| compound | symmetry | case | method | electron effective mass [m₀] |
|---|---|---|---|---|
| Ga2InScO6 | #146 | - | r²SCAN | 0.31 |
| B6P5N | #157 | - | GGA-PBEsol | 0.33 |
| LiSbSn2O6 | #146 | - | GGA-PBE | 1.75 |
| Zn4Li4As3P | #215 | - | GGA-PBE | 0.06 |
| GaAlNaKTe4 | #23 | - | r²SCAN | 0.31 |
| GaIn2Se2S | #8 | - | PBE+D3(BJ) | 0.11 |
| rhombohedral Bi2Se3 | - | two-dimensional crystal, 1 ML | PBE+D3(BJ) | 0.11 |
| Ga3AlCd2S8 | #5 | - | GGA-PBEsol | 0.22 |